DFT results

Task: estimate the r2SCAN meta-GGA result for hexagonal perovskite Ba3ZnRu2O9 (at 300 K).
Answer: cubic forces at classical thermal displacements percent of harmonic 17, four phonon percent of heat carrying phonons scattering 9 and tunnelling percent of conductivity 13